{"formula": "HfGe₂Si₃N₈", "sg": "C2", "case": "-1% biaxial strain in the (001) plane", "xc": "MACE-MPA-0 (machine-learned potential)", "E_strained − E_unstrained [meV per atom]": 2.397, "average in-plane normal stress (+ tensile, − compressive) [GPa]": -3.562}